Calculated properties

Task: estimate the DFT-HSE06 result for trirutile-type Al2TeO6.
Answer: theoretical band gap 4.24 eV

Task: estimate the r2SCAN+rVV10 result for the (20-25) face of Al14Sb17 (R3m, #160).
Answer: surface energy 0.81 J/m²

Task: estimate the r2SCAN+rVV10 result for ZnCdHg2S4 (I-42m, #121).
Answer: volume 23.7 Å³ per atom

Task: estimate the DFT-r2SCAN result for Cs3P7 (Cm, #8).
Answer: magnetic moment 0.00 μB per atom

Q: What does DFT-r2SCAN give for RaHfSe3 (Pnma)?
A: The shear modulus is 15 GPa and the Young's modulus is 40 GPa.

Q: What does DFT-r2SCAN give for the (113) face of Cu11As (P4/mmm, #123)?
A: The surface energy is 1.31 J/m².

Task: estimate the DFT-r2SCAN result for Y2NiZn (Amm2).
Answer: bulk modulus 68 GPa

Q: What does r2SCAN+rVV10 give for Pt6CsTe2 (P4/mmm, #123)?
A: The bulk modulus is 65 GPa.

Task: estimate the DFT-r2SCAN result for AlPtNb (Cmcm, #63).
Answer: formation energy -0.78 eV per atom

Task: estimate the HSE06, as a correction to r2SCAN+rVV10 result for the (001) face of NbS8P2 (Cmce, #64).
Answer: ionisation energy by HSE06 5.98 eV and electron affinity by HSE06 3.73 eV

Task: estimate the DFT-r2SCAN result for W2Zr9Ba12O36 (Cmmm, #65).
Answer: volume 15.0 Å³ per atom

Task: estimate the DFT-r2SCAN result for the (100) face of Zr2LaN4 (Fd-3m, #227) (remark: perhaps lowered by a distortion).
Answer: surface energy 1.26 J/m²

Task: estimate the DFT-HSE06 result for PdCu8Ba7Si16O48 (Cm, #8).
Answer: theoretical band gap 3.21 eV

Task: estimate the DFT-r2SCAN result for the (100) surface of La3Sc2Hf5N10 (C2/m).
Answer: surface energy 0.99 J/m²

Q: What does DFT-r2SCAN give for BaKB6Se (C222_1, #20)?
A: The density is 3.70 g/cm³ and the cohesive energy is 5.39 eV/atom.

Task: estimate the r2SCAN+rVV10 result for CuHg6Zn8CmSe8S8 (Cm, #8).
Answer: theoretical band gap 0.51 eV